First-principles data

## Ba2OHI [C2/m, no. 12]
r2SCAN results
ΔHf: -2.0 eV per atom

## La2Rh2Pd [P4/mbm], (100) surface, 7.4 Å film
HSE06 results
vacuum work function: 2.6 eV

## In7As3Sb4 [C2/m, no. 12], silicon substituting for indium (next to 1 As and 5 Sb), 1 in 21
rev-vdW-DF2 results
DOS near EF (about ±0.4 eV): 0.514 states/eV per atom

## Sn2Ir2Ca [P4/nmm, no. 129], (110) slab, 8.7 Å film
SCAN+rVV10 results
remark: doubtful: it includes the strain energy of another functional's geometry
specific surface energy: 1.3 J/m²

## Al6Cu3Ir [P3m1, no. 156]
LDA results
remark: doubtful: it includes the strain energy of another functional's geometry
ΔHf: -0.4 eV per atom

## Al5AuRu4 [P4/mmm, no. 123]
OFR2 results
remark: doubtful: it includes the strain energy of another functional's geometry
ΔHf: -0.6 eV per atom

## CrGa2Sb2 [Ibam], (010) surface, 5.8 Å film
HSE06 results
remark: doubtful
near-EF spin polarization: 29.78 %

## ZnMgO2 [P3m1, no. 156], silver substituting for magnesium (site 2 of 3), 1 in 9
PBEsol results
total magnetization of the cell: 1 μB
largest local spin magnetic moment μ_spin: 0.317 μB

## Pt7Cu [Fm-3m], Ag substituting for Pt (next to 12 Pt), 1 in 28
LDA results
DOS near EF (about ±0.4 eV): 1.151 states/eV per atom

## AgAu2 [I4/mmm, no. 139], lithium substituting for silver, 1 in 9
r2SCAN results
substitutional energy: -1.0 eV

## Pb5S2Se3 [Immm, no. 71], neutral lead vacancy (next to 2 S and 4 Se), 30-atom cell
r2SCAN results
avg. 1NN radial relaxation around the defect (+ outward, − inward): 0.088 angstrom
maximum change in position of a host atom: 0.159 angstrom

## Co3Ag3Cu [R3m]
EAM (force field) results
incompressibility: 144 GPa

## Nb5Ta2HfN8 [P1, no. 1], neutral nitrogen vacancy (site 1 of 8), 32-atom cell, from the pure elements
r²SCAN+SOC results
remark: doubtful: it includes the strain energy of another functional's geometry
E_f: 3.0 eV

## MgSrBaS2I2 [I4mm, no. 107]
PBEsol results
incompressibility: 37 GPa

## IrTiGe [Pnma, no. 62], (001) slab, 3.7 Å film
HSE06 results
DOS near EF (about ±0.2 eV): 0.497 states/eV per atom

## K5RbP2 [P3m1, no. 156], (11-20) slab, 5.7 Å film
PBEsol results
specific surface energy: 0.2 J/m²

## Al2PdCaGe [Fmm2, no. 42]
LAK results
atomic volume: 19 A^3/atom

## PtPd5Ag4 [P4/mmm], (110) surface, 3.9 Å film
HSE12s results
theoretical band-gap energy: 0.0 eV

## Pt6Fe7 [R-3m, no. 166], (10-11) slab, 8.1 Å film
PBEsol results
vacuum work function: 4.9 eV

## 3C-carborundum [F-43m, no. 216], cadmium substituting for silicon, 1 in 27
PBEsol results
remark: doubtful
substitutional energy: 5.8 eV

## NiAu2Zn [P4/mmm], neutral Zn vacancy, 32-atom cell, from the pure elements
PBEsol results
E_f: 1.4 eV

## IrUSi3 [I4mm, no. 107], (100) slab, 6.2 Å film
MS0 results
vacuum work function: 4.2 eV

## Ir27AuRh4 [Cmmm]
HSE06 results
DOS near EF (about ±0.4 eV): 0.703 states/eV per atom

## RuMoV [P4/nmm, no. 129], (100) slab, 6.0 Å film
r2SCAN results
specific surface energy: 3.0 J/m²

## Ti5CN4 [I4/mmm], (110) surface, 8.4 Å film
HSE06 results
remark: doubtful: it includes the strain energy of another functional's geometry
specific surface energy: 1.5 J/m²

## HgCdSeTe [P3m1, no. 156], chlorine substituting for selenium (site 1 of 3), 1 in 9
PBEsol results
remark: doubtful: the moment doesn't fit the electron count, so bands are partly filled on this k-mesh
total magnetization of the cell: 0.504 μB
largest local spin magnetic moment μ_spin: 0.039 μB

## Ru2SnPb3 [Fmm2]
SevenNet-l3i5 (machine-learned potential) results
ΔHf: 0.1 eV per atom

## SnCa2Te3 [P-3m1, no. 164], (11-20) slab, 11.1 Å film
TASK results
theoretical band-gap energy: 1.7 eV

## InCu2IrSc4 [R-3m, no. 166]
PBEsol results
incompressibility: 106 GPa

## Ru6TiSi5 [C2/m, no. 12], neutral silicon vacancy (site 1 of 3), 36-atom cell
r2SCAN results
DOS near EF (about ±0.4 eV): 0.203 states/eV per atom

## PtNi [P3m1, no. 156], (11-20) slab, 8.0 Å film
HSE06 results
theoretical band-gap energy: 0.0 eV
expt.: bulk Pt0.5Ni0.5 (alloy, disordered fcc, Fm-3m): band gap 0 eV (a metal, no gap)

## CrMo [Pm-3m, no. 221], (110) slab, 8.4 Å film
HSE06 results
DOS near EF (about ±0.2 eV): 0.672 states/eV per atom